Simulation summary

- cubic nickel silicide NiSi2 in Fm-3m, point defect Pt_Ni, 1 in 8: PET-OMat-S (machine-learned potential) energy of substitution 0.01 eV
- orthorhombic SnSi3Ge4 in Pmm2, point defect As_Ge (next to 2 Si and 2 Sn), 1 in 16: GGA-PBE (remark: doubtful: it includes the strain energy of another functional's geometry) energy of substitution 0.37 eV
- hexagonal molybdenum nitride MoN in P6_3/mmc, point defect Mn_Mo (site 2 of 2), 1 in 16: SevenNet-0 (machine-learned potential) energy of substitution 0.17 eV
- Si5C in I-4m2, Ge substituting for Si (site 2 of 3), 1 in 45: GGA-PBEsol energy of substitution 0.17 eV
- orthorhombic titanium niobium molybdenum silicide TiNb2MoSi8 in C222, point defect Ge_Si (next to 1 Mo, 3 Nb, 9 Si and 1 Ti), 1 in 16: GGA-PBEsol energy of substitution 0.46 eV
- α-W, substitutional vanadium, 1 in 32: GGA-PBEsol energy of substitution -0.44 eV
- rock-salt ZrC in Fm-3m, point defect Y_Zr, 1 in 16: LDA (remark: doubtful: it includes the strain energy of another functional's geometry) energy of substitution 1.81 eV
- Ga10AlInP10As2 in P1, Se substituting for P (site 9 of 10), 1 in 10: GGA-PBEsol (remark: doubtful) energy of substitution 0.47 eV
- cubic cesium rubidium nickel fluoride CsRbNiF6 in F-43m, point defect Sr_Rb, 1 in 4: GGA-PBEsol energy of substitution -3.39 eV
- Sn2S3Te in Ima2, Cl substituting for S (site 1 of 2), 1 in 12: r2SCAN+D3(BJ) (remark: doubtful: it includes the strain energy of another functional's geometry) energy of substitution -0.55 eV
- GaAlO3 in R3c, Si substituting for Al, 1 in 8: LDA (remark: doubtful: it includes the strain energy of another functional's geometry) energy of substitution 3.58 eV
- Hf2ZrS6 in P-3m1, As substituting for S (site 1 of 3), 1 in 24: GGA-PBE (remark: doubtful: it includes the strain energy of another functional's geometry) energy of substitution 2.61 eV
- monoclinic gallium aluminum oxide Ga3AlO6 in Cm, point defect Sn_Ga (site 3 of 3), 1 in 9: PET-OMat-S (machine-learned potential) energy of substitution 2.55 eV
- YNbO4 in P21, Sr substituting for Y, 1 in 4: GGA-PBEsol energy of substitution 4.39 eV
- hcp Co in P63/mmc, Fe substituting for Co, 1 in 36: PET-OMat-S (machine-learned potential) energy of substitution 0.06 eV
- tetragonal GeSiO4 in P-42_1m, point defect B_Ge, 1 in 4: LDA energy of substitution 2.17 eV
- rhombohedral hafnium tungsten carbide Hf4WC5 in R-3m, point defect Ta_Hf (site 1 of 2), 1 in 12: GGA-PBEsol energy of substitution 0.65 eV
- antiperovskite Y3TlC, point defect Ge_Tl, 1 in 8: LDA (remark: doubtful: it includes the strain energy of another functional's geometry) energy of substitution -0.36 eV
- CuAl4 in I4/mmm, Fe substituting for Cu, 1 in 5: MACE-MPA-0 (machine-learned potential) energy of substitution -0.49 eV
- rhombohedral indium gallium zinc oxide InGaZnO4 in R3m, point defect N_O (next to 1 Ga and 3 Zn), 1 in 16: GGA-PBE energy of substitution 4.71 eV
- InGaSb2 in P3m1, Cd substituting for In, 1 in 9: r²SCAN energy of substitution 0.55 eV
- trigonal Ge3Si2C in P3m1, point defect Al_Si (next to 4 Ge), 1 in 8: r²SCAN energy of substitution 0.35 eV
- monoclinic titanium platinum silicide TiPt3Si4 in Pm, point defect As_Si (site 1 of 4), 1 in 16: GGA-PBE energy of substitution 0.43 eV
- CuAl7 in P2/m, Ga substituting for Al (site 2 of 5), 1 in 28: r2SCAN+rVV10 energy of substitution 0.16 eV
- MoWS4 in P-6m2, Sb substituting for Mo, 1 in 4: LDA energy of substitution 5.77 eV
- orthorhombic intermetallic IrPt7 in Cmmm, point defect In_Ir, 1 in 4: GGA-PBEsol energy of substitution -1.55 eV
- Ge3Si3N8 in C2, Ga substituting for Si (site 1 of 2), 1 in 6: GGA-PBEsol energy of substitution 2.82 eV
- orthorhombic ZnSiN2 in Pna2_1, point defect Al_Si, 1 in 8: PET-OMat-S (machine-learned potential) energy of substitution 0.93 eV
- orthorhombic Si2SnGe in Pmm2, point defect Sb_Si (next to 4 Sn), 1 in 12: PET-OMat-S (machine-learned potential) energy of substitution 0.32 eV
- InAl2GaO6 in R3, Sn substituting for In, 1 in 4: GGA-PBEsol (remark: doubtful: it includes the strain energy of another functional's geometry) energy of substitution 1.55 eV
- tetragonal Na2Li2Ba3SrH12 in P-4m2, point defect Hg_Li, 1 in 4: GGA-PBE energy of substitution 3.37 eV
- rhombohedral intermetallic Zn5In in R32, point defect Al_Zn (9-fold site), 1 in 20: MACE-MPA-0 (machine-learned potential) energy of substitution 0.22 eV